Compound	Space group	Case	Theory	Remark	Result	measured
IrNb	Pmma	Ru_Nb center (site 2 of 2), substituted fraction x = 1/12	r²SCAN+rVV10	-	density of states within about 0.4 eV of the Fermi energy 0.737 states/eV per atom	-
GaIn₅Pt₁₀	P2/m	-	DFT-r2SCAN	-	density of states within about 0.4 eV of the Fermi energy 0.305 states/eV per atom; isotropic shear modulus μ (Hill approximation) 40.71 GPa; Hill Young's modulus E_H 113.7 GPa; E_mix (ref. Pt₅Ga₃ and Pt₅In₃, both Pbam) -2.348 meV atom⁻¹; ν (Hill average) 0.397; longitudinal acoustic velocity (polycrystalline average) 3.829 km s⁻¹	-
W₃Nb₂Si₃C₈	P3m1	In_Nb center (site 1 of 2), In doping level: 25%	optB86b-vdW	-	density of states within about 0.4 eV of the Fermi energy 0.424 states/eV per atom	-
WNbTa₄(110) surface	P4/mmm	film 9.2 angstroms in thickness	DFT (LDA)	-	theoretical E_gap 0.00 eV	-
Ta₂O₅	Cmmm	Sc_Ta center, substituted fraction x = 1/12	PBEsol+U	doubtful: the moment doesn't fit the electron count, so bands are partly filled on this k-mesh	net spin magnetization integrated over the cell 0.813 μ_B; maximum site-projected spin moment 0.344 μ_B	-
Zn₂ZrMg	Fm3̄m	-	GAM	-	density of states within about 0.2 eV of the Fermi energy 0.344 states/eV per atom; mean Fermi speed 4.940 10⁵ m/s	-
clinopyroxene FeCaGe₂O₆(001) surface	-	film 7.8 angstroms in thickness	DFT-r2SCAN	-	maximum site-projected spin moment 3.520 μ_B	-
Ag₂YSi₂	I4/mmm	neutral Nᵢ center, 25 atoms per supercell, pure elements as reference	MS-PBEl	doubtful: it includes the strain energy of another functional's geometry	defect formation energy 0.86 eV	-
PdTlF₃	Pm3̄m	In_Tl center, substituted fraction x = 1/8	MACE-MPA-0 (machine-learned potential)	-	substitution energy E_sub 0.19 eV	-
Rh₂V₃	I4/mmm	-	PET-MAD-S 1.6 (machine-learned potential)	-	E_f -0.36 eV atom⁻¹	-
Pt₂HfS₃Se₃	Cm	2D sheet, 3-layer	r²SCAN+D3(BJ)	-	hole conductivity effective mass (directional harmonic mean) 0.246 m₀	-
Fe5Si3	P63/mcm	-	DFT-PBEsol	-	lattice parameter a 6.611 Å; cell length c 4.622 Å	a = 6.76, c = 4.736 Å (hexagonal P6_3/mcm, 298 K, zero-pressure value of quadratic fit, high-pressure X-ray diffraction)
CoIrMo₂(110) surface	P4/mmm	film 3.8 angstroms in thickness	DFT-r2SCAN	-	average nearest-neighbor distance ⟨d_NN⟩ 2.421 Å; geometric slab thickness excluding atomic radii 1.726 Å; shortest interatomic distance 2.370 Å	-
Fr2NiCl6	Fm-3m	neutral Cl vacancy, 36-atom cell	DFT-r2SCAN	-	net spin magnetization integrated over the cell 1 μ_B; maximum site-projected spin moment 0.849 μ_B	-
CoLaSr	Cmcm	-	rMS-RPBEl	-	density of states within about 0.2 eV of the Fermi energy 1.096 states/eV per atom	-
Cr3Ru	P4/mmm	(110) surface, 6.0 Å film	DFT-PBEsol	doubtful	work function Φ 5.02 eV	-